Computed values

Within ωB97X-D3(BJ), gaseous ZrCl4(NCMe)⁻ (doublet, rearranged, anion of: (acetonitrile)tetrachlorozirconium) is found to have a net Hirshfeld charge on the Zr atom of 0.47 e, a lowest Hirshfeld partial charge on any Cl atom of -0.34 e, a Hirshfeld charge of the most positive chlorine atom of -0.29 e, a Hirshfeld spin on Zr of 0.33, a lowest integrated spin density on a single Cl atom (Hirshfeld partitioning) of 0.01 and a highest Hirshfeld spin population among the chlorine atoms of 0.04.